Calculated properties

* tetragonal Co$_4$ZnIn$_3$ (P4/mmm, No. 123): BEEF-vdW calculated band gap 0.0 eV
* rhombohedral Ba$_6$Ni$_5$Se$_{15}$ (R32, No. 155): LDA (remark: doubtful: it includes the strain energy of another functional's geometry) formation energy from the elements -1.0 eV/atom
* orthorhombic HfMoZr$_2$Si$_4$ (Pmmm, No. 47): PBEsol volume per atom 16 Å^3/atom
* monoclinic ZrTi$_2$VC$_4$ (C2/m, No. 12): PBEsol formation energy from the elements -0.8 eV/atom
* cubic ordered Cd$_{0.75}$Zn$_{0.25}$S (P$\bar{4}$3m, No. 215): PET-MAD-S 1.6 (machine-learned potential) volume per atom 24 Å^3/atom
* AuNiSn (P-62m), +1.6% biaxial strain in the (11-20) plane: WC electronic DOS in a window of about ±0.2 eV centered on the Fermi energy 0.581 states/eV per atom
* monoclinic Sc$_3$RuCoAl$_3$Ga (Pm, No. 6), Pm ordering, 33% unlike pairs: PBEsol volume per atom 16 Å^3/atom
* tetragonal MgAu$_4$P$_2$ (P4$_2$/mnm, No. 136): HSE06 (remark: doubtful: it includes the strain energy of another functional's geometry) formation energy from the elements 0.0 eV/atom
* trigonal Ni$_2$CuSn$_2$ (P3m1, No. 156): PBEsol formation energy from the elements -0.2 eV/atom
* rhombohedral Nb$_2$PtAl$_3$ (R$\bar{3}$m, No. 166): MACE-MPA-0 (machine-learned potential) lowest q = 0 optical phonon frequency ν$_{opt}$ (minus sign if imaginary) 49.83 cm⁻¹
* trigonal ZrCr$_2$Se$_8$ (P$\bar{3}$m1, No. 164), using the ZrMo$_2$Se$_8$ cell parameters: r2SCAN+D3(BJ) average nearest-neighbor distance 2.236 angstrom, average nearest-neighbor distance at the 4-coordinate Cr site 2.209 angstrom
* alpha2-trititanium aluminide, (10$\bar{1}$0)-plane biaxial strain: -2.4%: r2SCAN+D3(BJ)-ATM energy relative to the unstrained structure 14.02 meV per atom, avg. in-plane stress (+ = tension) -5.902 GPa